YRhTe (F-43m), holes; HSE06 + SOC; Seebeck coefficient (1e+18 cm⁻³ doping, 600 K): 471 uV/K; Seebeck coefficient (1e+19 cm⁻³ doping, 600 K): 279 uV/K; Seebeck coefficient (1e+20 cm⁻³ doping, 600 K): 124 uV/K
CsCuO (Cmcm), holes; r²SCAN + SOC (remark: The undoped crystal's own electrons and holes change the coefficient by 10 μV/K or more up to 10¹⁸ per cm³ at 900 K, and the second set's often at heavier doping and lower temperature too. Those values hang on the gap, and on giving electrons and holes the same relaxation time. r2SCAN usually makes a gap too narrow. HSE06 gives these bands a gap of 2.20 eV); Seebeck coefficient (1e+18 cm⁻³ doping, 600 K): 702 uV/K; Seebeck coefficient (1e+19 cm⁻³ doping, 600 K): 504 uV/K; Seebeck coefficient (1e+20 cm⁻³ doping, 600 K): 308 uV/K; Seebeck coefficient (1e+21 cm⁻³ doping, 600 K): 117 uV/K
SrSi7N10 (Pc), holes; HSE06 + SOC; Seebeck coefficient (1e+18 cm⁻³ doping, 600 K): 722 uV/K; Seebeck coefficient (1e+19 cm⁻³ doping, 600 K): 524 uV/K; Seebeck coefficient (1e+20 cm⁻³ doping, 600 K): 326 uV/K; Seebeck coefficient (1e+21 cm⁻³ doping, 600 K): 138 uV/K
Sr9Cu2Zn4O14 (C2/m), electrons; HSE06 + SOC; Seebeck coefficient (1e+18 cm⁻³ doping, 600 K): -530 uV/K; Seebeck coefficient (1e+19 cm⁻³ doping, 600 K): -333 uV/K; Seebeck coefficient (1e+20 cm⁻³ doping, 600 K): -147 uV/K
ordered Cd0.5Zn0.5Te (Cm), conduction-band electrons; r²SCAN + SOC; Seebeck coefficient (1e+18 cm⁻³ doping, 600 K): -296 uV/K; Seebeck coefficient (1e+19 cm⁻³ doping, 600 K): -126 uV/K
KH3F4 (R-3c), conduction-band electrons; HSE06 + SOC; Seebeck coefficient (1e+18 cm⁻³ doping, 600 K): -515 uV/K; Seebeck coefficient (1e+19 cm⁻³ doping, 600 K): -318 uV/K; Seebeck coefficient (1e+20 cm⁻³ doping, 600 K): -139 uV/K
Rb2Li14Pb3O14 (Immm), holes; r²SCAN + SOC; Seebeck coefficient (1e+18 cm⁻³ doping, 600 K): 812 uV/K; Seebeck coefficient (1e+19 cm⁻³ doping, 600 K): 614 uV/K; Seebeck coefficient (1e+20 cm⁻³ doping, 600 K): 416 uV/K; Seebeck coefficient (1e+21 cm⁻³ doping, 600 K): 226 uV/K
Sr6Mg7H26 (C2/m), holes; r²SCAN + SOC; Seebeck coefficient (1e+18 cm⁻³ doping, 600 K): 686 uV/K; Seebeck coefficient (1e+19 cm⁻³ doping, 600 K): 488 uV/K; Seebeck coefficient (1e+20 cm⁻³ doping, 600 K): 289 uV/K; Seebeck coefficient (1e+21 cm⁻³ doping, 600 K): 83 uV/K
Mg5SeS4 (I4/mmm), holes; r²SCAN + SOC; Seebeck coefficient (1e+18 cm⁻³ doping, 600 K): 705 uV/K; Seebeck coefficient (1e+19 cm⁻³ doping, 600 K): 507 uV/K; Seebeck coefficient (1e+20 cm⁻³ doping, 600 K): 313 uV/K; Seebeck coefficient (1e+21 cm⁻³ doping, 600 K): 147 uV/K
AgBiMo2O8 (I-4m2), conduction-band electrons; HSE06 + SOC; Seebeck coefficient (1e+18 cm⁻³ doping, 600 K): -709 uV/K; Seebeck coefficient (1e+19 cm⁻³ doping, 600 K): -511 uV/K; Seebeck coefficient (1e+20 cm⁻³ doping, 600 K): -315 uV/K; Seebeck coefficient (1e+21 cm⁻³ doping, 600 K): -134 uV/K
CsCl-type caesium auride (Pm-3m), conduction-band electrons; HSE06 + SOC; Seebeck coefficient (1e+18 cm⁻³ doping, 600 K): -516 uV/K; Seebeck coefficient (1e+19 cm⁻³ doping, 600 K): -320 uV/K; Seebeck coefficient (1e+20 cm⁻³ doping, 600 K): -142 uV/K
BiMgO(AsO4) (P-1), holes; HSE06 + SOC; Seebeck coefficient (1e+18 cm⁻³ doping, 600 K): 724 uV/K; Seebeck coefficient (1e+19 cm⁻³ doping, 600 K): 526 uV/K; Seebeck coefficient (1e+20 cm⁻³ doping, 600 K): 329 uV/K; Seebeck coefficient (1e+21 cm⁻³ doping, 600 K): 141 uV/K
K2ScSi4O10F (I4/m), holes; HSE06 + SOC; Seebeck coefficient (1e+18 cm⁻³ doping, 600 K): 740 uV/K; Seebeck coefficient (1e+19 cm⁻³ doping, 600 K): 542 uV/K; Seebeck coefficient (1e+20 cm⁻³ doping, 600 K): 343 uV/K; Seebeck coefficient (1e+21 cm⁻³ doping, 600 K): 144 uV/K
ZnP (Pbca), conduction-band electrons; HSE06 + SOC; Seebeck coefficient (1e+18 cm⁻³ doping, 600 K): -621 uV/K; Seebeck coefficient (1e+19 cm⁻³ doping, 600 K): -423 uV/K; Seebeck coefficient (1e+20 cm⁻³ doping, 600 K): -231 uV/K; Seebeck coefficient (1e+21 cm⁻³ doping, 600 K): -79 uV/K
BaYF5 (C2/c), conduction-band electrons; r²SCAN + SOC; Seebeck coefficient (1e+18 cm⁻³ doping, 600 K): -779 uV/K; Seebeck coefficient (1e+19 cm⁻³ doping, 600 K): -580 uV/K; Seebeck coefficient (1e+20 cm⁻³ doping, 600 K): -382 uV/K; Seebeck coefficient (1e+21 cm⁻³ doping, 600 K): -184 uV/K
Bi2Ti2O7 (bismuth pyrotitanate) (C2/m), conduction-band electrons; HSE06 + SOC; Seebeck coefficient (1e+18 cm⁻³ doping, 600 K): -582 uV/K; Seebeck coefficient (1e+19 cm⁻³ doping, 600 K): -385 uV/K; Seebeck coefficient (1e+20 cm⁻³ doping, 600 K): -203 uV/K; Seebeck coefficient (1e+21 cm⁻³ doping, 600 K): -87 uV/K
TiSnO4 (I-4m2), electrons; r²SCAN + SOC; Seebeck coefficient (1e+18 cm⁻³ doping, 600 K): -665 uV/K; Seebeck coefficient (1e+19 cm⁻³ doping, 600 K): -467 uV/K; Seebeck coefficient (1e+20 cm⁻³ doping, 600 K): -269 uV/K; Seebeck coefficient (1e+21 cm⁻³ doping, 600 K): -82 uV/K
Ba2Sr2As2O (I4/mmm), conduction-band electrons; HSE06 + SOC; Seebeck coefficient (1e+18 cm⁻³ doping, 600 K): -440 uV/K; Seebeck coefficient (1e+19 cm⁻³ doping, 600 K): -248 uV/K; Seebeck coefficient (1e+20 cm⁻³ doping, 600 K): -93 uV/K
ordered Mg0.75Hg0.25Se (P-43m), conduction-band electrons; r²SCAN + SOC; Seebeck coefficient (1e+18 cm⁻³ doping, 600 K): -363 uV/K; Seebeck coefficient (1e+19 cm⁻³ doping, 600 K): -179 uV/K; Seebeck coefficient (1e+20 cm⁻³ doping, 600 K): -65 uV/K
YMgAl (P-62m), holes; r²SCAN + SOC (remark: The undoped crystal's own electrons and holes change the coefficient by 10 μV/K or more up to 10²¹ per cm³ at 300 K, up to 10²¹ at 600 K and up to 10²¹ at 900 K, and the second set's often at heavier doping and lower temperature too. Those values, of which some even have their sign reversed, hang on the overlap, and on giving electrons and holes the same relaxation time. r2SCAN can close a real gap. HSE06 gives these bands no gap); Seebeck coefficient (1e+18 cm⁻³ doping, 600 K): -26 uV/K; Seebeck coefficient (1e+19 cm⁻³ doping, 600 K): -26 uV/K; Seebeck coefficient (1e+20 cm⁻³ doping, 600 K): -23 uV/K; Seebeck coefficient (1e+21 cm⁻³ doping, 600 K): 25 uV/K
MgGeO3 (P21/m), electrons; HSE06 + SOC; Seebeck coefficient (1e+18 cm⁻³ doping, 600 K): -464 uV/K; Seebeck coefficient (1e+19 cm⁻³ doping, 600 K): -269 uV/K; Seebeck coefficient (1e+20 cm⁻³ doping, 600 K): -104 uV/K
BaTeO4 (P21/c), holes; r²SCAN + SOC; Seebeck coefficient (1e+18 cm⁻³ doping, 600 K): 766 uV/K; Seebeck coefficient (1e+19 cm⁻³ doping, 600 K): 568 uV/K; Seebeck coefficient (1e+20 cm⁻³ doping, 600 K): 372 uV/K; Seebeck coefficient (1e+21 cm⁻³ doping, 600 K): 193 uV/K
β-barium dihydroxide, conduction-band electrons; r²SCAN + SOC; Seebeck coefficient (1e+18 cm⁻³ doping, 600 K): -479 uV/K; Seebeck coefficient (1e+19 cm⁻³ doping, 600 K): -284 uV/K; Seebeck coefficient (1e+20 cm⁻³ doping, 600 K): -114 uV/K
Ag2SeO3 (silver(I) selenite) (P21/c), conduction-band electrons; r²SCAN + SOC; Seebeck coefficient (1e+18 cm⁻³ doping, 600 K): -578 uV/K; Seebeck coefficient (1e+19 cm⁻³ doping, 600 K): -381 uV/K; Seebeck coefficient (1e+20 cm⁻³ doping, 600 K): -193 uV/K; Seebeck coefficient (1e+21 cm⁻³ doping, 600 K): -51 uV/K
MgBe2Te3 (Cc), holes; r²SCAN + SOC; Seebeck coefficient (1e+18 cm⁻³ doping, 600 K): 571 uV/K; Seebeck coefficient (1e+19 cm⁻³ doping, 600 K): 375 uV/K; Seebeck coefficient (1e+20 cm⁻³ doping, 600 K): 193 uV/K; Seebeck coefficient (1e+21 cm⁻³ doping, 600 K): 66 uV/K
AsP3 (Cm), holes; HSE06 + SOC; Seebeck coefficient (1e+18 cm⁻³ doping, 600 K): 348 uV/K; Seebeck coefficient (1e+19 cm⁻³ doping, 600 K): 383 uV/K; Seebeck coefficient (1e+20 cm⁻³ doping, 600 K): 193 uV/K; Seebeck coefficient (1e+21 cm⁻³ doping, 600 K): 48 uV/K
half-Heusler TaFeSb (F-43m), conduction-band electrons; r²SCAN + SOC (remark: The undoped crystal's own electrons and holes change the coefficient by 10 μV/K or more up to 10¹⁸ per cm³ at 900 K, and the second set's often at heavier doping and lower temperature too. Those values hang on the gap, and on giving electrons and holes the same relaxation time. HSE06 gives these bands a gap of 1.57 eV); Seebeck coefficient (1e+18 cm⁻³ doping, 600 K): -564 uV/K; Seebeck coefficient (1e+19 cm⁻³ doping, 600 K): -367 uV/K; Seebeck coefficient (1e+20 cm⁻³ doping, 600 K): -181 uV/K; Seebeck coefficient (1e+21 cm⁻³ doping, 600 K): -67 uV/K
CrO2F2 (chromium difluoride dioxide) (P21/c), conduction-band electrons; r²SCAN + SOC (remark: The electrons are so heavy that they may hop rather than move in bands, which the calculation assumes); Seebeck coefficient (1e+18 cm⁻³ doping, 600 K): -840 uV/K; Seebeck coefficient (1e+19 cm⁻³ doping, 600 K): -642 uV/K; Seebeck coefficient (1e+20 cm⁻³ doping, 600 K): -444 uV/K; Seebeck coefficient (1e+21 cm⁻³ doping, 600 K): -245 uV/K
ordered BeSnAs0.5P1.5 (C2), conduction-band electrons; r²SCAN + SOC (remark: The undoped crystal's own electrons and holes change the coefficient by 10 μV/K or more up to 10¹⁸ per cm³ at 900 K, and the second set's often at heavier doping and lower temperature too. Those values hang on the gap, and on giving electrons and holes the same relaxation time. r2SCAN usually makes a gap too narrow. HSE06 gives these bands a gap of 1.44 eV); Seebeck coefficient (1e+18 cm⁻³ doping, 600 K): -553 uV/K; Seebeck coefficient (1e+19 cm⁻³ doping, 600 K): -356 uV/K; Seebeck coefficient (1e+20 cm⁻³ doping, 600 K): -176 uV/K; Seebeck coefficient (1e+21 cm⁻³ doping, 600 K): -78 uV/K
Sr3(AsO4)2 (tristrontium diarsenate) (R-3m), holes; HSE06 + SOC; Seebeck coefficient (1e+18 cm⁻³ doping, 600 K): 811 uV/K; Seebeck coefficient (1e+19 cm⁻³ doping, 600 K): 613 uV/K; Seebeck coefficient (1e+20 cm⁻³ doping, 600 K): 415 uV/K; Seebeck coefficient (1e+21 cm⁻³ doping, 600 K): 222 uV/K
ordered Ba0.2Sr0.8S (Immm), conduction-band electrons; HSE06 + SOC; Seebeck coefficient (1e+18 cm⁻³ doping, 600 K): -583 uV/K; Seebeck coefficient (1e+19 cm⁻³ doping, 600 K): -386 uV/K; Seebeck coefficient (1e+20 cm⁻³ doping, 600 K): -196 uV/K; Seebeck coefficient (1e+21 cm⁻³ doping, 600 K): -64 uV/K
C2H9NO6P2 (P-1), holes; HSE06 + SOC; Seebeck coefficient (1e+18 cm⁻³ doping, 600 K): 744 uV/K; Seebeck coefficient (1e+19 cm⁻³ doping, 600 K): 546 uV/K; Seebeck coefficient (1e+20 cm⁻³ doping, 600 K): 348 uV/K; Seebeck coefficient (1e+21 cm⁻³ doping, 600 K): 153 uV/K